Calculated properties

r2SCAN run on brannerite-type ThTi2O6, uniaxially strained by +3% along [001] (remark: doubtful) finished: mean electron effective mass = 1.90 electron masses
GFN1-xTB (tight binding) run on Cu4ClI3 in Cm, No. 8, at 0.5 GPa finished: mean electron effective mass = 0.23 electron masses
PBE run on ScGa5N6 in Cm finished: mean electron effective mass = 0.21 electron masses
LDA run on Sc2GaAlN4 in R3m, No. 160, at 9 GPa finished: mean electron effective mass = 0.34 electron masses
LDA run on PtBrCl in Cc, +1% biaxial strain in the (010) plane finished: mean electron effective mass = 0.58 electron masses
PBE run on BaCaZr2O6 in P4/mmm finished: mean electron effective mass = 0.52 electron masses
PBEsol run on B2S2Te in I41md, No. 109, at 3 GPa finished: mean electron effective mass = 0.90 electron masses
PBEsol run on calcio-olivine (Ca2SiO4), (001) in-plane biaxial strain of -3% finished: mean electron effective mass = 0.55 electron masses
PBEsol run on ZrSnS4 in Pc, No. 7 (remark: doubtful: the gap is so narrow that the bands may be inverted) finished: mean electron effective mass = 0.57 electron masses
PBE run on LuGa2AlO6 in R3, No. 146 finished: mean electron effective mass = 0.32 electron masses
PBE run on ZrTiO4 in P2/c finished: mean electron effective mass = 0.74 electron masses
r²SCAN+D3(BJ) run on ZrBr4 in P2/c (remark: doubtful: the k-points may have missed a band edge, or a crossing of bands) finished: mean electron effective mass = 3.14 electron masses
LDA run on In3GaSe3S in P3m1, No. 156 finished: mean electron effective mass = 0.07 electron masses
PBE run on LaB3O6 in C2, No. 5 (remark: doubtful) finished: mean electron effective mass = 3.42 electron masses
PBEsol run on SnPbZrTiO6 in Imm2, -1.2% biaxial strain in the (001) plane (remark: doubtful) finished: mean electron effective mass = 0.93 electron masses
WC run on Al2TaNbO8 in Cm, No. 8, (001) in-plane biaxial strain of -0.75% finished: mean electron effective mass = 1.38 electron masses
PBE+D3 run on Bi2IBr in Cm, No. 8 finished: mean electron effective mass = 0.28 electron masses
TPSS run on Sc2TaNbO8 in P2, No. 3, uniaxially strained by -1.2% along [100] finished: mean electron effective mass = 1.97 electron masses
PBEsol run on GeSi9 in R3m, +1.5% biaxial strain in the (0001) plane finished: mean electron effective mass = 0.27 electron masses
GFN1-xTB (tight binding) run on SnSi6C7 in R3m, No. 160 finished: mean electron effective mass = 0.76 electron masses
PBE run on Sc4InN5 in Immm, No. 71 finished: mean electron effective mass = 0.31 electron masses
GLLB-SC run on Ta2O5 in Pmmn, No. 59, (001) in-plane biaxial strain of +2.25% finished: mean electron effective mass = 0.57 electron masses
r²SCAN+D3(BJ)-ATM run on Ca2H3AsO6 in P-62m finished: mean electron effective mass = 0.58 electron masses
GLLB-SC run on TiSn3S8 in R-3m, No. 166 finished: mean electron effective mass = 0.57 electron masses
PBEsol run on Mg3Al2N4 in C2/c, No. 15, uniaxially strained by -1.2% along [100] finished: mean electron effective mass = 0.27 electron masses
GLLB-SC run on Li2S in P42/mnm, No. 136 finished: mean electron effective mass = 0.51 electron masses
WC run on GaAlPSb in Pmm2, No. 25 (remark: doubtful: the gap is so narrow that the bands may be inverted) finished: mean electron effective mass = 0.15 electron masses
LDA run on Ag3PS4 in Pmn21, No. 31 finished: mean electron effective mass = 0.22 electron masses
PBEsol run on Hf2ZrTiO8 in I-4, No. 82, (100) in-plane biaxial strain of +2.4% finished: mean electron effective mass = 2.39 electron masses
r2SCAN run on Pb3ZrTi2O9 in Cmmm, No. 65, at 5 GPa finished: mean electron effective mass = 0.73 electron masses
r²SCAN+rVV10 run on LuBaPI2 in P-6m2, No. 187, at 6 GPa finished: mean electron effective mass = 1.21 electron masses
GFN1-xTB (tight binding) run on SnSi4C5 in P3m1, No. 156, +1.5% biaxial strain in (0001), no Poisson relaxation finished: mean electron effective mass = 0.59 electron masses